[r2SCAN] Cl substituted for Al at the metastable coincidence heterointerface between Al-terminated (001)-oriented θ-CuAl2 and N-terminated (0001)-oriented WC-prototype TaN, substitutional solute on the Al sublattice at 1.9 Å from the interfacial plane, 1.08 nm² per solute, 3:15 supercell matching, rotation 15°, in-plane strain in TaN of 0.1% and -3.7% (remark: not checked against measurements; an idealized interface, with no sites tried inside the TaN; the clean interface may be only metastable; may depend strongly on the coverage; a lower structure may exist; the solute relaxes over 1 Å off that site): segregation energy E_seg (zero: solute substituting in bulk CuAl2, negative: bound) = -0.97 eV
[r2SCAN] Ge substituting for Cu at the (211) twin boundary in θ-CuAl2, substituting for Cu 3.1 Å from the boundary plane, one solute atom per 0.74 nm² (remark: not checked against measurements): segregation energy E_seg (zero: solute substituting in bulk CuAl2, negative: bound) = 0.42 eV